Computed values

tetragonal GaCuBr4 in P-42c, #112 was studied in r2SCAN+rVV10, where its volume equals 27.9 Å³ per atom.